Calculations on a manganese-for-gallium substitution complexed with a sulfur-for-nitrogen substitution (Mn_{Ga}–S_{N}) in hexagonal GaN (charge +1, spin 2, about Cs symmetry, nucleus: Ga with 4 N at 1.93 to 1.96 Å, 2.95 Å from the atom with the most spin) with PBEsol on HSE06 geometries (remark: the isotropic part lacks core polarization) yield a ⁶⁹Ga isotropic hyperfine coupling of 17.2 MHz and an axial hyperfine coupling constant b of ⁶⁹Ga (with A∥ = a + 2b) of 1.12 MHz.